Computed values

Q: What does GGA-PBEsol give for Ba2CaSe3 in P-3m1 (remark: without LO-TO splitting)?
A: The highest zone-center phonon frequency is 213 cm⁻¹.

Task: estimate the MACE-MPA-0 (machine-learned potential) result for Co2Pt2PdNi in P4mm, tetragonal (remark: without LO-TO splitting).
Answer: highest zone-center phonon frequency 220 cm⁻¹

Q: What does MACE-MPA-0 (machine-learned potential) give for Mn5Fe3 in Cmmm, orthorhombic (remark: without LO-TO splitting)?
A: The highest zone-center phonon frequency is 197 cm⁻¹.

Q: What does GGA-PBEsol give for La2ScInN in P4/mmm, tetragonal (remark: without LO-TO splitting)?
A: The highest zone-center phonon frequency is 351 cm⁻¹.

Q: What does Stillinger-Weber (force field) give for HgZn4Se4Te in R3m, rhombohedral (remark: without LO-TO splitting)?
A: The highest zone-center phonon frequency is 329 cm⁻¹.

Q: What does GGA-PBEsol give for V2Ni3 in Cmcm (remark: without LO-TO splitting)?
A: The highest zone-center phonon frequency is 295 cm⁻¹.

Q: What does SevenNet-0 (machine-learned potential) give for Zn7Ni in Fm-3m, cubic (remark: without LO-TO splitting)?
A: The highest zone-center phonon frequency is 204 cm⁻¹.

Task: estimate the MACE-MPA-0 (machine-learned potential) result for ZnAl4As4Te in R3m, rhombohedral (remark: without LO-TO splitting).
Answer: highest zone-center phonon frequency 335 cm⁻¹

Q: What does MACE-MPA-0 (machine-learned potential) give for BaIr2Tl5 in Immm (remark: without LO-TO splitting)?
A: The highest zone-center phonon frequency is 179 cm⁻¹.

Q: What does GGA-PBEsol give for MgFeIr2 in Fm-3m, cubic (remark: without LO-TO splitting)?
A: The highest zone-center phonon frequency is 360 cm⁻¹.

Q: What does rev-vdW-DF2 give for sphalerite-type CdSe (remark: without LO-TO splitting)?
A: The highest zone-center phonon frequency is 161 cm⁻¹.
Experimentally, CdSe (F-43m) has a zone-centre TO phonon of 169 cm⁻¹ (zincblende, 300 K).

Task: estimate the PET-OMat-S (machine-learned potential) result for Ca2Fe2Ge2C in C2/m, monoclinic (remark: without LO-TO splitting).
Answer: highest zone-center phonon frequency 838 cm⁻¹

Task: estimate the HSE result for Al5PtPd2 in I4/mmm (remark: without LO-TO splitting).
Answer: highest zone-center phonon frequency 358 cm⁻¹

Task: estimate the PET-OMAD-S+D3(BJ) (machine-learned potential) result for C7H9NO2S in P1, triclinic (remark: without LO-TO splitting).
Answer: highest zone-center phonon frequency 3358 cm⁻¹

Task: estimate the GGA-PBEsol result for Pb3O2Br2 in C2/m (remark: without LO-TO splitting).
Answer: highest zone-center phonon frequency 366 cm⁻¹

Task: estimate the SevenNet-l3i5 (machine-learned potential) result for Sc4AsSe3 in Cmmm, orthorhombic (remark: without LO-TO splitting).
Answer: highest zone-center phonon frequency 228 cm⁻¹

Q: What does PET-MAD-S 1.6 (machine-learned potential) give for Ag8In3Sn in R3m, rhombohedral (remark: without LO-TO splitting)?
A: The highest zone-center phonon frequency is 230 cm⁻¹.

Task: estimate the GAM result for B1 TlCl (+1% equibiaxial strain in (110)) (remark: without LO-TO splitting).
Answer: highest zone-center phonon frequency 64 cm⁻¹
As measured, unstrained TlCl (Pm-3m) has a zone-centre TO phonon of 63 cm⁻¹ (infrared reflectivity oscillator fit).

Task: estimate the rVV10 result for C7H11NO4 in P2_1, monoclinic (under 1 GPa) (remark: without LO-TO splitting).
Answer: highest zone-center phonon frequency 3465 cm⁻¹

Task: estimate the PET-OMat-S (machine-learned potential) result for Ti4MoAl3 in P4/mmm, tetragonal (remark: without LO-TO splitting).
Answer: highest zone-center phonon frequency 312 cm⁻¹

Task: estimate the PET-OMat-S (machine-learned potential) result for Sc2Zn2SiGe in P-6m2, hexagonal (remark: without LO-TO splitting).
Answer: highest zone-center phonon frequency 322 cm⁻¹

Q: What does PET-OMat-S (machine-learned potential) give for B6As5Sb in Pm, monoclinic (remark: without LO-TO splitting)?
A: The highest zone-center phonon frequency is 713 cm⁻¹.

Q: What does GGA-PBEsol give for La2Rh3Ag in R-3m, rhombohedral (remark: without LO-TO splitting)?
A: The highest zone-center phonon frequency is 257 cm⁻¹.

Task: estimate the HSE result for Ti3Se in Cmcm, orthorhombic (remark: without LO-TO splitting).
Answer: highest zone-center phonon frequency 320 cm⁻¹

Task: estimate the GGA-PBEsol result for YbMn2Sn2 in I4/mmm, tetragonal (remark: not the ground state; without LO-TO splitting).
Answer: highest zone-center phonon frequency 249 cm⁻¹

Q: What does GGA-PBEsol give for Mg3Zn4Se7 in R3m, rhombohedral (remark: without LO-TO splitting)?
A: The highest zone-center phonon frequency is 334 cm⁻¹.

Q: What does PET-OMat-S (machine-learned potential) give for AgCuCdSiSe4 in I-4, tetragonal (remark: without LO-TO splitting)?
A: The highest zone-center phonon frequency is 383 cm⁻¹.

Task: estimate the SevenNet-0 (machine-learned potential) result for Nb6GaPt in Pm-3, cubic (remark: without LO-TO splitting).
Answer: highest zone-center phonon frequency 185 cm⁻¹

Task: estimate the MACE-MPA-0 (machine-learned potential) result for CrPtPdNi in P2/m, monoclinic (remark: not the ground state; without LO-TO splitting).
Answer: highest zone-center phonon frequency 226 cm⁻¹

Q: What does LDA give for MnCu3Te4 in P-43m, cubic (remark: without LO-TO splitting)?
A: The highest zone-center phonon frequency is 242 cm⁻¹.

Task: estimate the GGA-PBEsol result for Ir8Fe in I4/mmm, tetragonal (remark: without LO-TO splitting).
Answer: highest zone-center phonon frequency 216 cm⁻¹

Task: estimate the MACE-MPA-0 (machine-learned potential) result for Rb2ScRuO6 in Fm-3m, cubic (remark: without LO-TO splitting).
Answer: highest zone-center phonon frequency 705 cm⁻¹